tetragonal Sr4Au3Sb (space group #139), (001)-plane biaxial strain: -2%; rev-vdW-DF2; density of states within about 0.2 eV of the Fermi level: 0.548 states/eV per atom
tetragonal Pt5Ag (space group #123); DFT-HSE06; density of states within about 0.2 eV of the Fermi level: 0.900 states/eV per atom
La3Pd2 (space group I4/mmm), on the lattice of La3Cu2; DFT-HSE06; density of states within about 0.2 eV of the Fermi level: 1.026 states/eV per atom
orthorhombic Y2AuCu (space group #26), fixed La2AuCu cell; BLYP; density of states within about 0.2 eV of the Fermi level: 0.943 states/eV per atom
orthorhombic Fe2PtAu3Ir2 (space group #47); DFT-PBEsol; density of states within about 0.2 eV of the Fermi level: 1.015 states/eV per atom; spin polarisation near the Fermi level: -49.14 %; largest spin moment on one atom: 3.150 μB; magnetocrystalline anisotropy (positive for an easy axis): 1.129 meV/atom; magnetocrystalline anisotropy per volume (positive for an easy axis): 12.20 MJ/m³; orbital moment of the most magnetic element: 0.078 μB
rhombohedral Hf3NbC2N2 (space group #160); DFT-PBEsol; density of states within about 0.2 eV of the Fermi level: 0.279 states/eV per atom
ReCo2Si (space group Fm-3m); PBEsol+SOC; density of states within about 0.2 eV of the Fermi level: 1.674 states/eV per atom; largest spin moment on one atom: 0.978 μB; largest orbital moment on one atom, in size: 0.089 μB
rhombohedral FePd5 (space group #155); LAK; density of states within about 0.2 eV of the Fermi level: 0.631 states/eV per atom; spin polarisation near the Fermi level: -60.11 %; largest spin moment on one atom: 3.579 μB
tetragonal HfRh4Cu2Si (space group #123); DFT-HSE06; density of states within about 0.2 eV of the Fermi level: 0.317 states/eV per atom; shear modulus (Hill average): 82.79 GPa; Young's modulus (Hill average): 220.7 GPa; elastic constant C11: 327.3 GPa; elastic constant C12: 137.2 GPa; elastic constant C13: 192.7 GPa
hexagonal WNi7 (space group #187), +3% [1-100] uniaxial strain; DFT-r2SCAN; density of states within about 0.2 eV of the Fermi level: 0.934 states/eV per atom; energy relative to the unstrained cell: 7.772 meV/atom; uniaxial stress, positive in tension: 7.591 GPa
trigonal Zr3S3Se2Te (space group #156); r2SCAN+rVV10; density of states within about 0.2 eV of the Fermi level: 0.191 states/eV per atom
tetragonal Sc5In4Ge (space group #123); DFT (LDA); density of states within about 0.2 eV of the Fermi level: 1.080 states/eV per atom
cubic PdTe (space group #225); WC; density of states within about 0.2 eV of the Fermi level: 0.610 states/eV per atom; mean Fermi velocity: 9.503 10⁵ m/s
tetragonal Sr2Pt4AgSb3 (space group #115); N12 (remark: doubtful); density of states within about 0.2 eV of the Fermi level: 0.392 states/eV per atom
Ti4SnSb (space group P-6m2); DFT-PBEsol; density of states within about 0.2 eV of the Fermi level: 1.136 states/eV per atom
tetragonal FePt2Ni (space group #123), uniaxial strain ∥ [100]: +1%, transverse dimensions constant; DFT-PBEsol; density of states within about 0.2 eV of the Fermi level: 0.918 states/eV per atom; spin polarisation near the Fermi level: -55.26 %; largest spin moment on one atom: 3.127 μB; energy relative to the unstrained cell: 1.330 meV/atom; uniaxial stress, positive in tension: 3.411 GPa